{"formula": "Cl-terminated Ge(100)-(2×1) (one Cl on each dimer atom) after adsorption of 18.8 O per nm²", "case": "reaction 1/2 O2(g) → O(surface), simulation cell with a 1.28 nm² cross-section parallel to the surface", "xc": "RPBE//r2SCAN+rVV10", "remark": "r2SCAN+rVV10 missed its lab check on metals; a rebuilt layer, which a real surface needn't reach", "ΔEr averaged over coverage from 0 to this value [eV]": -2.04, "incremental reaction energy, averaged from 12.5 per nm² up to this coverage [eV]": -2.02}
{"formula": "N-covered Mo(211) at a coverage of 1.0 N atoms/nm², starting from the clean surface", "case": "reaction N(g) → N(surface), simulation cell with a 0.97 nm² cross-section parallel to the surface", "xc": "RPBE//r2SCAN+rVV10", "remark": "r2SCAN+rVV10 missed its lab check; r2SCAN+rVV10's magnetism here may be an artefact", "ΔEr averaged over coverage from 0 to this value [eV]": -6.08}